When ZrSe2 (R3m) (on the lattice of MoSe2) is calculated with MVS, the density of states within about 0.2 eV of the Fermi energy is 0.238 states/eV per atom and the mean magnitude of the group velocity on the Fermi surface is 2.532 10⁵ m/s.
When B2Co3In2 (Cmmm) is calculated with PBEsol, the density of states within about 0.2 eV of the Fermi energy is 0.642 states/eV per atom, the spin polarization ratio near the Fermi energy is -2.15 %, the Hill-averaged shear modulus G_H is 62.88 GPa, the Young's modulus E in the Hill approximation is 168.3 GPa, the largest local magnetic moment (spin contribution) is 0.075 μB and the ν_VRH is 0.338.
We ran vdW-DF-C09 on BaCu2InSSe3 (Cm) (-4.5% uniaxial strain along [010], other dimensions held) and found that its density of states within about 0.2 eV of the Fermi energy is 0.391 states/eV per atom.
When CMgTi2 (R-3m) (+5.4% shear strain between [11-20] and [0001]) is calculated with v2-sregTM, the density of states within about 0.2 eV of the Fermi energy is 0.464 states/eV per atom and the mean magnitude of the group velocity on the Fermi surface is 3.051 10⁵ m/s.
When SSn3 (Pmm2) (+2% biaxial strain in the (001) plane) is calculated with vdW-DF-cx (remark: doubtful: the k-mesh, or the interpolation on it, may be too coarse), the density of states within about 0.2 eV of the Fermi energy is 0.420 states/eV per atom and the mean magnitude of the group velocity on the Fermi surface is 7.309 10⁵ m/s.
We ran vdW-DF-cx on Nb2SeTe5Zr (P3m1) (+2.4% biaxial strain in the (0001) plane, other dimensions held) and found that its density of states within about 0.2 eV of the Fermi energy is 0.703 states/eV per atom.
We ran rVV10 on CNb2S MAX phase and found that its density of states within about 0.2 eV of the Fermi energy is 0.451 states/eV per atom.
We ran WC on Al4CuNi2 (R3m) and found that its density of states within about 0.2 eV of the Fermi energy is 0.452 states/eV per atom.
We ran HSE06 on Ir5NiGe4 (Pm) and found that its density of states within about 0.2 eV of the Fermi energy is 0.501 states/eV per atom.
We ran PBEsol on Au3W (Pmmn) (-0.75% uniaxial strain along [010]) and found that its density of states within about 0.2 eV of the Fermi energy is 1.087 states/eV per atom, its strain energy per atom is 0.420 meV per atom and its σ_uniaxial (tensile > 0) is -1.122 GPa.
We ran r2SCAN on Co5Si (P-62m) and found that its density of states within about 0.2 eV of the Fermi energy is 0.963 states/eV per atom, its spin polarization ratio near the Fermi energy is -68.58 % and its largest local magnetic moment (spin contribution) is 1.738 μB.
When VGe2 (I4/mmm) is calculated with r2SCAN+SOC, the density of states within about 0.2 eV of the Fermi energy is 0.408 states/eV per atom.
We ran HISS+SOC on Ge2Pt2Y (P4/nmm) (at 12 GPa) and found that its density of states within about 0.2 eV of the Fermi energy is 0.321 states/eV per atom.
When CaFeSn (P4/nmm) is calculated with MS-PBEl, the density of states within about 0.2 eV of the Fermi energy is 0.836 states/eV per atom, the spin polarization ratio near the Fermi energy is -36.60 % and the largest local magnetic moment (spin contribution) is 2.710 μB.
When Al2AsInN2 (P3m1) is calculated with revTPSS, the density of states within about 0.2 eV of the Fermi energy is 0.114 states/eV per atom.
We ran GAM on AgAuCu3Dy (R3m) (remark: doubtful) and found that its density of states within about 0.2 eV of the Fermi energy is 1.837 states/eV per atom.
We ran LDA on a sheet of MoSn3Se8 (remark: not the ground state) and found that its density of states within about 0.2 eV of the Fermi energy is 0.456 states/eV per atom, its spin polarization ratio near the Fermi energy is 23.17 % and its largest local magnetic moment (spin contribution) is 0.365 μB.
We ran r2SCAN on rutile TaO2 (P42/mnm) (-3.6% biaxial strain in the (110) plane) and found that its density of states within about 0.2 eV of the Fermi energy is 0.309 states/eV per atom, its strain energy per atom is 73.84 meV per atom and its mean in-plane stress σ_∥ (positive = tensile) is -30.07 GPa.
When MoNbSe4 (Pm) is calculated with vdW-DF, the density of states within about 0.2 eV of the Fermi energy is 0.697 states/eV per atom.
We ran MS-B86bl on F6MoSr (Fm-3m) and found that its density of states within about 0.2 eV of the Fermi energy is 0.995 states/eV per atom, its spin polarization ratio near the Fermi energy is 100 % and its largest local magnetic moment (spin contribution) is 1.752 μB.
When ErZrCo2 (Fm-3m) (+1.5% biaxial strain in the (110) plane) is calculated with r2SCAN, the density of states within about 0.2 eV of the Fermi energy is 0.428 states/eV per atom, the mean magnitude of the group velocity on the Fermi surface is 5.230 10⁵ m/s, the spin polarization ratio near the Fermi energy is 34.87 % and the largest local magnetic moment (spin contribution) is 2.682 μB.
We ran MS1 on Ni3Sb (P63/mmc) (at 15 GPa) and found that its density of states within about 0.2 eV of the Fermi energy is 0.657 states/eV per atom.
We ran r2SCAN on Fe5Sc (P6/mmm) and found that its density of states within about 0.2 eV of the Fermi energy is 0.838 states/eV per atom, its spin polarization ratio near the Fermi energy is -64.58 % and its largest local magnetic moment (spin contribution) is 2.621 μB.
We ran PBEsol on Ta3Pd (Cmmm) (at 8 GPa) and found that its density of states within about 0.2 eV of the Fermi energy is 0.881 states/eV per atom, its mean magnitude of the group velocity on the Fermi surface is 4.298 10⁵ m/s, its Hill-averaged shear modulus G_H is 74.81 GPa, its Young's modulus E in the Hill approximation is 203.9 GPa, its ν_VRH is 0.363 and its longitudinal sound speed in the polycrystalline material is 4.568 km s⁻¹.